First-principles data

compound  case  method  remark  result
C out-diffusion at the Mo(111) surface  1.9 C/nm², most stable site at 2.15–4.3 Å depth → most stable site at depth ≤ 2.15 Å  rev-vdW-DF2 + harmonic transition-state theory  this method missed its lab check  log10 k (k in s⁻¹) at 200 °C -4.1; log10 k (k in s⁻¹) at 300 °C -1.1; log10 k (k in s⁻¹) at 400 °C 1.0
α-cristobalite SiO$_{2}$(101) at a hydroxyl coverage of 4.9 nm⁻² (one OH per silanol Si)  reaction O-SiMe(NMe2)2* + H2O → O-SiMe(NMe2)(OH)* + HNMe2 (co-reactant's ligand exchange; following O-H* + SiMe(NMe2)3 → O-SiMe(NMe2)2* + HNMe2; the grafted Si is bonded to one O of the surface), A$_{cell}$ = 1.63 nm²  r2SCAN+rVV10  -  ZPE(TS) − ZPE(adsorbed reactants) 0.03 eV; ZPE contribution to the barrier height measured from the separated reactants 0.13 eV; zero-point correction to the adsorption energy of the unreacted molecule 0.10 eV; ΔZPVE from isolated reactants to isolated products 0.17 eV